First-principles data

CaCdSn3O8 in Cm by r2SCAN → electron effective mass 0.30 electron masses
Mg3Zn3S2Se4 in Cm by vdW-DF2 → electron effective mass 0.15 electron masses
Na₂InPS₄ in I4̄2m by r2SCAN (remark: doubtful) → electron effective mass 1.15 electron masses
ordered Ga₀.₂Al₀.₈As in I4̄m2 by r2SCAN (remark: doubtful) → electron effective mass 0.33 electron masses
CsKCaBrI₃ in Imm2 by HISS → electron effective mass 0.36 electron masses
CsZnGaF₆ in P312 by LDA → electron effective mass 0.55 electron masses
YCa₂SbO₆ in R3 by r2SCAN+D3(BJ) → electron effective mass 0.49 electron masses
Sn4S6TeSe in P1 by optB88-vdW → electron effective mass 0.37 electron masses
Bi₂Sc₂STe₅ in R3m by LDA → electron effective mass 0.52 electron masses
Cs₃Cu₃As₂ in R3̄m by r2SCAN → electron effective mass 0.52 electron masses
Ba₂H₂Br₃Cl in Pm by r2SCAN (remark: doubtful) → electron effective mass 0.57 electron masses
NaBeAs in P4/nmm by WC (remark: doubtful) → electron effective mass 0.34 electron masses
MgCdZnTeSe2 in Pm by r2SCAN → electron effective mass 0.14 electron masses
Na₂CdSnBr₆ in R3 by r2SCAN → electron effective mass 0.67 electron masses
Tl₂AgIrCl₆ in P3̄m1 by WC → electron effective mass 1.11 electron masses
AlVO4 in C2/m by WC (remark: doubtful) → electron effective mass 3.03 electron masses
NaLaRuH6 in F-43m by HSE06 → electron effective mass 0.74 electron masses
Cs2Li4Br3Cl3 in I222 by PBEsol → electron effective mass 0.38 electron masses
In₄Al₂AsP₅ in P3m1 by r2SCAN → electron effective mass 0.11 electron masses
Sr₄BeCdP₂As₂ in Pm by optB88-vdW → electron effective mass 0.13 electron masses
Cs3Li3P2 in R-3m by r2SCAN → electron effective mass 0.25 electron masses
Al₄GeAs₂Se in I4̄2m by AK13 → electron effective mass 0.44 electron masses
InAlPSb in P222₁ by rev-vdW-DF2 (remark: doubtful: the gap is so narrow that the bands may be inverted) → electron effective mass 0.06 electron masses
ordered Rb₀.₇₅K₀.₂₅H in Pm3̄m by r2SCAN+D3(BJ) → electron effective mass 0.52 electron masses